DFT results

At the DFT-HSE06 level, the neutral V_Pd defect in RbKPdBr4 in Pmmm (28-atom cell) shows a calculated gap between filled and empty levels of 1.775 eV, a net spin moment of the cell of 2 μB and a largest spin moment on one atom of 0.436 μB.
At the DFT-HSE06 level, the neutral V_P defect (site 4 of 5) in ordered Ga0.375Al0.625P0.625As0.375 in Cm (32-atom cell) shows a calculated gap between filled and empty levels of 0.000 eV.
According to mBEEF, a neutral Pb vacancy (site 3 of 3) in Pb5HgTe6 in C2/m (36-atom cell) has a calculated gap between filled and empty levels of 0.000 eV.
According to r2SCAN+rVV10, the neutral V_Sn defect (site 1 of 2) in MgZnSn3O8 in Cm (26-atom cell) has a calculated gap between filled and empty levels of 0.736 eV.
At the SCAN+rVV10 level, the Sn_Al defect (site 1 of 4) in GaAl2AsSb2 in P3m1 (1 in 16) (remark: doubtful: the moment doesn't fit the electron count, so bands are partly filled on this k-mesh) shows a calculated gap between filled and empty levels of 0.000 eV.
At the LDA+U level, Fe substituting for Zn (site 1 of 4) in Cd3Zn4O7 in Cm (1 in 12) (remark: doubtful: the moment doesn't fit the electron count, so bands are partly filled on this k-mesh) shows a calculated gap between filled and empty levels of 0.000 eV.
According to DFT (LDA), Te substituting for Cd in chalcopyrite CdSnAs2 in I-42d (1 in 8) has a calculated gap between filled and empty levels of 0.000 eV.
According to DFT-PBEsol, the neutral V_N defect (site 2 of 4) in ordered Ga0.5Al2.5N2P in P3m1 (36-atom cell) has a calculated gap between filled and empty levels of 0.000 eV.
At the DFT-r2SCAN level, the neutral V_Ge defect (next to 3 Si and 1 Sn) in Sn4Si3Ge5 in P3m1 (36-atom cell) shows a calculated gap between filled and empty levels of 0.000 eV.
According to DFT-HSE06, LaNiO6At in P312 has a calculated gap between filled and empty levels of 1.292 eV.
According to BLYP, SrCa2Pt in Pnma has a calculated gap between filled and empty levels of 0.000 eV.
At the DFT-PBEsol level, the N_O defect in CaOF in C2/m (12.5% N) shows a calculated gap between filled and empty levels of 0.516 eV.